According to r2SCAN meta-GGA, W2TeCrO12 [Pmmm] (on the lattice of W2TeMoO12) (remark: doubtful) has an average DOS within approximately ±0.4 eV of the Fermi level of 0.266 states/eV per atom.
According to rev-vdW-DF2, Mo₂TiWTe₈ [Cm, #8] (+1.5% equibiaxial strain in (100)) has an average DOS within approximately ±0.4 eV of the Fermi level of 0.421 states/eV per atom and a mean in-plane stress (negative in compression) of 1.810 GPa.
At the DFT-LDA level, Nb₂Zr₃HfN₆ [P3m1, #156] shows an average DOS within approximately ±0.4 eV of the Fermi level of 0.374 states/eV per atom.
At the DFT (PBEsol) level, NbTiO₄ [Pmn2₁, #31] (-1.2% equibiaxial strain in (100)) shows an average DOS within approximately ±0.4 eV of the Fermi level of 0.449 states/eV per atom, an E(ε) − E(0) of 4.289 meV/atom and a mean in-plane stress (negative in compression) of -4.792 GPa.
According to vdW-DF-C09, Mo₃Ti₃C₂P₄ [P3̄m1, #164] has an average DOS within approximately ±0.4 eV of the Fermi level of 0.431 states/eV per atom.
According to DFT (PBE), Zr₃NbO₈ [R3̄m, #166] (remark: doubtful) has an average DOS within approximately ±0.4 eV of the Fermi level of 0.319 states/eV per atom.
At the DFT (PBEsol) level, Mo₃RuSi₈ [Cmmm, #65] (+1% uniaxial deformation along [010]) shows an average DOS within approximately ±0.4 eV of the Fermi level of 0.349 states/eV per atom, an E(ε) − E(0) of 1.680 meV/atom and a uniaxial tensile stress (negative in compression) of 3.633 GPa.
According to DFT (PBEsol), Al₈Cu₂PtRu [C2, #5] has an average DOS within approximately ±0.4 eV of the Fermi level of 0.452 states/eV per atom.
At the DFT (PBEsol) level, MoV₂S₆ [P4₂/mnm, #136] shows an average DOS within approximately ±0.4 eV of the Fermi level of 0.683 states/eV per atom.
According to rev-vdW-DF2, Pt₃TiSe₈ [C2/m, #12] (+2.4% equibiaxial strain in (100)) has an average DOS within approximately ±0.4 eV of the Fermi level of 0.364 states/eV per atom, an E(ε) − E(0) of 10.11 meV/atom and a mean in-plane stress (negative in compression) of 3.155 GPa.
According to r2SCAN+rVV10, Mo₃ReS₈ [Imm2, #44] has an average DOS within approximately ±0.4 eV of the Fermi level of 0.229 states/eV per atom.
According to DFT-LDA, Ni4SiGe3 [P21/m] (+1.6% biaxial strain in the (010) plane, other dimensions held) has an average DOS within approximately ±0.4 eV of the Fermi level of 0.301 states/eV per atom, an E(ε) − E(0) of 7.025 meV/atom and a mean in-plane stress (negative in compression) of 5.340 GPa.